DFT results

- Pd at the Rh(111)/α-quartz SiO2(0001) coincidence interface with O-terminated SiO2, area per solute 0.81 nm², supercell with 13:4 surface cells, rotation angle 13.9°, in-plane strains in SiO2 of -1.5% and -1.5%: RPBE (remark: not checked against measurements; an idealized interface, with no sites tried inside the SiO2) solute segregation energy to the lowest-energy site from a substitutional site in bulk Rh (negative if bound) -0.54 eV
- P at the coincidence-site interface formed by joining Rh(111) to Ti(0001), one solute atom per 1.00 nm², with Ti strained 1.6% and 1.6% to fit a 16:13 surface-cell match at 13.9° rotation: RPBE (remark: not checked against measurements; an idealized interface, with no sites tried inside the Ti) solute segregation energy to the lowest-energy site from a substitutional site in bulk Rh (negative if bound) -0.93 eV
- Ta at the coincidence interface of Rh(111) with Si-terminated 3C-SiC(111), one solute atom per 0.75 nm², matched at 4:3 surface cells, rotated by 30°, SiC strained by 0.7% and 0.7%: RPBE (remark: not checked against measurements; an idealized interface, with no sites tried inside the SiC) solute segregation energy to the lowest-energy site from a substitutional site in bulk Rh (negative if bound) -0.12 eV
- Pd at the coincidence interface of Rh(111) with Al-terminated α-Al2O3(0001), one solute atom per 0.75 nm², matched at 3:1 surface cells, rotated by 30°, Al2O3 strained by -2.2% and -2.2%: PBEsol (remark: not checked against measurements; an idealized interface, with no sites tried inside the Al2O3; the cell's two interfaces act on each other across the thin layer) solute segregation energy to the lowest-energy site from a substitutional site in bulk Rh (negative if bound) -0.20 eV